Simulation summary

| formula | space group | functional | result |
|---|---|---|---|
| Ca2Pt2Pd2P3 | I-4m2, No. 119 | PET-MAD-S 1.6 (machine-learned potential) | lowest zone-center optical phonon frequency (negative if imaginary) 59.46 cm-1 |
| MgPtNiIn | F-43m, No. 216 | DFT-r2SCAN | unit cell dimension a 6.301 Å; crystal density 10.43 g/cm^3; mean NN distance 2.729 Å; shortest In–X distance (X in the first shell) 2.729 Å; maximum distance from In to its first-shell neighbors 2.729 Å |